PbSnBr4 (P2/m) | r2SCAN+rVV10 shifted to the HSE06 gap | refractive index at long wavelengths: 2.26 | electronic permittivity: 5.09 | refractive index at 589 nm: 2.39 | birefringence at long wavelengths: 0.080 | birefringence at 589 nm: 0.089 | Abbe number: 12
rhombohedral La3TlK4S8 (R-3m) | r2SCAN+rVV10 shifted to the HSE06 gap | refractive index at long wavelengths: 2.33 | electronic permittivity: 5.43 | refractive index at 589 nm: 2.45 | birefringence at long wavelengths: 0.195 | birefringence at 589 nm: 0.191 | onset of direct absorption at 1 per μm: 1.33 eV
triclinic PdLi2P4O12 (P-1) | r2SCAN shifted to the HSE06 gap | refractive index at long wavelengths: 1.64 | electronic permittivity: 2.68 | refractive index at 589 nm: 1.66 | birefringence at long wavelengths: 0.129 | birefringence at 589 nm: 0.145 | Abbe number: 47
Fr3K(TeO3)2 (P-3m1) | r2SCAN+rVV10 shifted to the HSE06 gap | refractive index at long wavelengths: 1.78 | electronic permittivity: 3.16 | refractive index at 589 nm: 1.81 | birefringence at long wavelengths: 0.065 | birefringence at 589 nm: 0.074 | Abbe number: 30
La5Rh2O12 (C2/m) | r2SCAN shifted to the HSE06 gap | refractive index at long wavelengths: 2.76 | electronic permittivity: 7.63 | refractive index at 589 nm: 2.50 | birefringence at long wavelengths: 0.951 | birefringence at 589 nm: 1.157 | onset of direct absorption at 1 per μm: 0.73 eV
orthorhombic AcPb2KCl8 (Pmmm) | r2SCAN shifted to the HSE06 gap+SOC | refractive index at long wavelengths: 1.93 | electronic permittivity: 3.72 | refractive index at 589 nm: 1.99 | birefringence at long wavelengths: 0.006 | birefringence at 589 nm: 0.006 | Abbe number: 22
RbCaI3 (Cmcm) | r2SCAN shifted to the HSE06 gap+SOC | refractive index at long wavelengths: 1.87 | electronic permittivity: 3.50 | refractive index at 589 nm: 1.92 | birefringence at long wavelengths: 0.009 | birefringence at 589 nm: 0.011 | Abbe number: 25
rhombohedral strontium nitride bromide (R-3m) | r2SCAN shifted to the HSE06 gap | refractive index at long wavelengths: 2.10 | electronic permittivity: 4.40 | refractive index at 589 nm: 2.21 | birefringence at long wavelengths: 0.023 | birefringence at 589 nm: 0.024 | Abbe number: 11